Simulation summary

| compound | case | functional | remark | minimum energy thermochemically required for the reaction at 0 K [eV] |
|---|---|---|---|---|
| gas-phase dissociative electron attachment e⁻ + OEt → C2H5⁻ + O | parent molecule: ethoxyl radical | r2SCAN-D4//ωB97X-D3(BJ) | not checked against measurements; a structure keeps a stray imaginary mode | 4.42 |
| gas-phase ion-pair formation e⁻ + InMe2(dmp) → InMe2⁻ + dmp⁺ (rearranged) + e⁻ | dmp: 3-dimethylaminopropyl | ωB97M-V//ωB97X-D3(BJ) | not checked against measurements | 6.99 |